Calculations on BeZnSnPbP4 [I-4, tetragonal] with GGA-PBEsol yield a theoretical band gap of 0.17 eV.
With rMS-RPBEl, we obtain for BaIr2B2 [Fddd, orthorhombic] a formation energy of -0.43 eV/atom.
With PBE0, we obtain for NaLiAu2F8 [C2/m] (+3.6% biaxial strain in the (001) plane) (remark: without LO-TO splitting) a highest zone-center phonon frequency of 610 cm-1.
With r²SCAN, we obtain for BeZn3S3Se [R3m, rhombohedral] a volume of 18.9 Å³/atom.